DFT results

Compound, Symmetry, Method, Remark, Result
Ce2CaSe2F4, I4/mmm, hybrid DFT (HSE06), -, calculated least direct gap 2.02 eV
Rb3Sc3TiSe8 (rubidium scandium titanium selenide), R-3m, hybrid DFT (HSE06), -, calculated least direct gap 1.49 eV; calculated band gap with spin-orbit coupling 1.33 eV; calculated least direct gap with spin-orbit coupling 1.33 eV
Na2CaCeF8 (sodium calcium cerium fluoride), I-4m2, hybrid DFT (HSE06), -, calculated least direct gap 4.76 eV; calculated band gap with spin-orbit coupling 4.60 eV; calculated least direct gap with spin-orbit coupling 4.62 eV
Cs2Cu3ZrF12, P21/m, hybrid DFT (HSE06), -, calculated least direct gap 4.15 eV
Na2Li2NpO4 (sodium lithium neptunium oxide), C2/m, hybrid DFT (HSE06), -, calculated least direct gap 3.11 eV
Ti2VO6H, P21/c, hybrid DFT (HSE06), -, calculated least direct gap 2.46 eV
rhombohedral FeF3, R-3c, GW (G0W0@r2SCAN), -, calculated least direct gap 5.55 eV; calculated band gap with spin-orbit coupling 5.53 eV; quasiparticle weight at valence top 0.72; quasiparticle weight at conduction bottom 0.65
K3AcPu2O9 (potassium actinium plutonium oxide), P3m1, hybrid DFT (HSE06), -, calculated least direct gap 2.90 eV
Cs2VO(P2O7), Pnma, hybrid DFT (HSE06), -, calculated least direct gap 4.40 eV
LiBa2Si3 (lithium barium silicide), Fddd, hybrid DFT (HSE06), -, calculated least direct gap 0.36 eV; calculated band gap with spin-orbit coupling 0.34 eV; calculated least direct gap with spin-orbit coupling 0.36 eV
Ca3DySb3 (calcium dysprosium antimonide), Cc, hybrid DFT (HSE06), 4f levels left out, calculated least direct gap 1.24 eV; calculated band gap with spin-orbit coupling 0.76 eV; calculated least direct gap with spin-orbit coupling 1.04 eV
LuSr2SbO6, C2/m, DFT (r2SCAN), -, calculated least direct gap 4.64 eV; calculated band gap with spin-orbit coupling 4.22 eV